DFT results

formula  case  method  remark  result
amorphous In-Ga-Zn oxide (In:Ga:Zn = 3:1:1)  Zn atom (bonded to 5 O at 1.95 to 2.22 Å), defect-free, quenched sample 7  LAK on r²SCAN geometries  such values missed their lab check; a learned potential made the glass; the sign means little, as η is near 1  nuclear quadrupole coupling constant C_Q of ⁶⁷Zn -17.3 MHz
amorphous gallium zinc oxide with an atomic Ga:Zn ratio of 1:1  Zn atom (bonded to 4 O; 3.69 Å from the defect) at interstitial H (charge +1; as a hydroxyl; nearest metals Ga at 2.3 Å, Zn at 2.4 Å, Zn at 2.5 Å, Ga at 2.7 Å and Ga at 2.8 Å)  DFT (r2SCAN)  such values missed their lab check; a learned potential made the glass  nuclear quadrupole coupling constant C_Q of ⁶⁷Zn 29.3 MHz; electric-field-gradient (EFG) asymmetry η 0.70